Computed values

Compound  Symmetry  Theory  Volume [Å³/atom]
Na3RbK2Bi2  P3m1, trigonal  PBEsol  38.7